compound, system, theory, remark, result
"Mo_3/θ-TaN(0001):NH (1 ML, on the next N sites)", unreacted with the surface, RPBE, the same calculation in r2SCAN+rVV10 missed its lab check; rests on an intact structure that is metastable against reacting with the surface; an idealized termination, energy of the heaped or upright form less the flat-lying form -2.26 eV
AbBcA BaCcB-stacked bilayer Ga2S3 (α-In2Se3 structure) with the tetrahedral sides facing outward, "sites lettered from the bottom, anions in capitals", HSE06 on r2SCAN+rVV10 geometries, not checked against measurements, VBM energy at 0.31 of the Γ→M path referenced to the vacuum level above -5.811 eV; contribution of layer 1 from the bottom to the valence band maximum 59 %; contribution of layer 2 from the bottom to the valence band maximum 41 %; CBM at M vs. vacuum (top surface) -3.147 eV; wavefunction weight on layer 1 from the bottom at the conduction band edge Ec 38 %; wavefunction weight on layer 2 from the bottom at the conduction band edge Ec 62 %
amorphous Si3N4 surface with 4.3 NH2 nm⁻² and 4.3 NH nm⁻², "reaction N-H* + WF6 → N-WF5* + HF at a full inhibitor layer of acetic acid (bound by AcOH + NH2* → C2H3O2* + NH3; 4.3 per nm²), less one molecule per cell,, 1.16 nm² cell, gas at 10 Pa", transition-state theory on rev-vdW-DF2//r2SCAN+rVV10, not checked against measurements; its edge-sharing tetrahedra may be unusually reactive; one patch of a glass that a learned potential made; the slab has a lower form; with estimated vibrations, "Arrhenius activation energy at 400 °C, relative to the adsorbed state 1.17 eV; log10(k/s⁻¹) from the adsorbed state at 400 °C 4.5; decadic logarithm of the reverse reaction rate constant, k in s⁻¹, at 400 °C 2.0; Arrhenius activation energy for product desorption into the gas phase at 400 °C 0.52 eV; log10 k_des (k_des in s⁻¹) for the gaseous product at 400 °C 11.4; log10 of the reactive sticking coefficient at 400 °C -9.4"
zinc-blende SiGe, "Sb-on-Si substitution, an ordered alloy, charge +1, atom: Ge with 3 Si at 2.39 Å and 1 Sb at 2.61 Å, 2.6 Å from the defect", HSE06 ΔSCF on r2SCAN geometries, such values missed their lab check; one k-point can split like atoms by about 0.3 eV, Ge 2p BE shift vs. pristine crystal 0.53 eV
indium phosphide (InP), "In vacancy defect next to an O-on-P substitution, charge -2, atom: O with 3 In at 2.17 Å, part of the defect", r2SCAN ΔSCF, such values missed their lab check; one k-point can split like atoms by about 0.3 eV, "O 1s BE shift referenced to the oxygen-on-phosphorus defect with charge +1 -1.22 eV; O 1s BE shift due to initial-state effects, relative to the O-on-P defect at q = +1 -1.59 eV; final-state screening term in ΔEB(O 1s) relative to O_P(q = +1) 0.37 eV"
gas-phase ligand exchange SiH3N(CH3)2 + Zn(C2H5)2 → SiH3CH2CH3 + Zn(N(CH3)2)(C2H5), -, PW6B95-D3(BJ)//ωB97X-D3(BJ), not checked against measurements, ΔH of reaction at 298 K 11.7 kJ/mol
α-cristobalite SiO2(101) with a single-silanol density of 4.9 nm⁻², "band of the Si-O stretch of OH bonded to Hf and Si (mixed with the motion of the slab's own bonds; one mode per cell) at the reacting site before the step O-HfCl3* + NH3 → O-HfCl2(NH2)* + HCl (earlier: HfCl4 binds at O-H and loses Cl as HCl), 1.6 nm² cell", rev-vdW-DF2, "not checked against measurements; less sure, as it couples to atoms that were held", IIR per cell (E ⊥ surface) 47 km/mol
"(001)-(2×1) surface of Si0.75Ge0.25 strained to silicon (−1.0%), hydrogen-terminated away from the reaction site", "reaction Si2H6(g) → SiH3* + SiH3* (dissociative adsorption) at the two atoms of one dimer (bare Si and bare Si), 2.36 nm² cell", transition-state theory on ωB97M-V//r2SCAN+rVV10 with a CCSD(T) cluster correction, r2SCAN+rVV10 missed its lab check on barriers; one random arrangement of the alloy, "log10 of the number of barrier crossings per second per free site from the gas at 1 Torr, 400 °C -0.3; log10 of the number of barrier crossings per second per free site from the gas at 1 Torr, 600 °C 0.3; log10 of the number of barrier crossings per second per free site from the gas at 1 Torr, 800 °C 0.7; log10 of the number of barrier crossings per second per free site from the gas at 1 Torr, 1000 °C 1.1; log10(k/s⁻¹) from the adsorbed state at 400 °C 7.6; log10(k/s⁻¹) from the adsorbed state at 600 °C 8.8"
"hydroxylated monoclinic HfO2(-111), with 2.3 terminal OH and 2.3 bridging OH per nm²", "reaction O-H* + SiMe2(NMe2)2 → O-SiMe2(NMe2)* + HNMe2 (first ligand exchange), 1.31 nm² cell", ωB97M-V//r2SCAN+rVV10, r2SCAN+rVV10 missed its lab check on barriers; a higher saddle may lie on the way; a lower path may exist; other bonds change too; the barrier may be largely the molecule's release from another site, ΔE‡_rev (adsorbed products) 1.30 eV
clean NiAl(110), "reaction [C6H6N]* + Hf(NMe2)4 → NMe2* + [C6H6N]Hf(NMe2)3 (Hf(NMe2)4 = tetrakis(dimethylamido)hafnium) at a full inhibitor layer of aniline (bound by aniline → C6H6N* + ½ H2; 4.3 per nm²), 0.92 nm² cell", optB88-vdW//r2SCAN+rVV10, "not checked against measurements; an inhibitor lifts off the surface, over an unknown barrier; from a constrained structure, not a true saddle; its electronic state is in doubt", TS energy relative to separated reactants 3.59 eV; activation barrier from the adsorbed state 4.60 eV
H_Ir defect 2.3 Å beneath the Al/Ir-terminated (110) surface of IrAl, "H sits at the side of the vacancy, whose formation is included", rev-vdW-DF2, this method missed its lab check on pure metals, "substitution energy (H taken from gaseous ½ H2, Ir returned to solid Ir) 1.58 eV; segregation energy relative to the equivalent site 4.4 Å below the surface (negative if this site is favored) -0.30 eV"
clean TiN(100), "WCl5 adsorbed, 1.16 nm² cell", r2SCAN+rVV10, -, "change in the cell's dipole moment on adsorption (positive if its positive end points outward) -1.40 e Å; change in work function upon adsorption 2.14 eV; ΔE_ZPE of adsorption 0.06 eV; entropy change on adsorption (harmonic approximation, 250 °C, 1 bar) -221 J/(mol K)"